{"formula": "gaseous AlH2(NEtMe)", "xc": "PBE0-D3(BJ)", "d(Al-H), centre to ligand [Å]": 1.583, "d(Al-N), centre to ligand [Å]": 1.771, "intrinsic atomic orbital charge on the central Al [e]": 0.81, "atoms-in-molecules (AIM) charge of the central Al atom [e]": 2.27}
{"formula": "encounter complex for gas-phase conversion of RhH(CO)4 and AlCl3 into RhCl(CO)4 and AlHCl2 by ligand exchange", "case": "singlet", "xc": "ωB97X-D3(BJ)", "Al-H bond distance (bond that forms during the reaction) [Å]": 2.99, "Al-H Mayer bond order (bond formed by the reaction)": 0.00}
{"formula": "the reactant complex of the gas-phase protolysis AlH(CH3)2 + CH3OH → Al(CH3O)(CH3)2 + H2", "case": "singlet", "xc": "ωB97X-D3(BJ)", "Al-H internuclear distance for the bond broken in going from reactants to products [Å]": 1.61, "aluminum-hydrogen bond order from Mayer analysis for the bond that the reaction breaks": 0.94, "H-O internuclear distance for the bond broken in going from reactants to products [Å]": 0.97, "hydrogen-oxygen bond order from Mayer analysis for the bond that the reaction breaks": 0.94, "Al-O bond distance (bond that forms during the reaction) [Å]": 2.01, "Al-O Mayer bond order (bond formed by the reaction)": 0.41}
{"formula": "the gas-phase ligand exchange Al(CH3CH(CH3)O)(CH3)2 + Si2H6 → AlH(CH3CH(CH3)O)(CH3) + CH3SiH2SiH3", "xc": "ωB97X-D3(BJ)", "newly formed Al–H bond distance in product 1 [Å]": 1.59, "Mayer bond order of the first product's new aluminum–hydrogen bond": 0.96, "Hirshfeld partial charge on the Al atom of the first product [e]": 0.58, "length of the new silicon–carbon bond in the second reaction product [Å]": 1.88, "MBO(Si–C) for the new bond in the second product": 1.11, "Hirshfeld charge of the reaction-site Si atom in the second product [e]": 0.23}